First-principles data

Task: estimate the r2SCAN molecular dynamics result for one impact of a neutral 50 eV Ar atom on Mo(110), with half a layer of O in threefold hollows (2×1) (incident at 55° from the normal, on a line that passes 1.28 Å from O 1.1 Å above the top and 1.56 Å from Mo at the top, slab at 0 K, depths below the host's highest atom, negative above it) (remark: one trajectory, not a mean).
Answer: Ek(slab) after 26.8 fs 4.66 eV, Ek(slab) after 31.5 fs 3.48 eV, Ek(slab) after 50.7 fs 7.63 eV, Ek(slab) after 61.7 fs 11.43 eV, Ek(slab) after 80.2 fs 12.20 eV and Ek(slab) after 104 fs 9.52 eV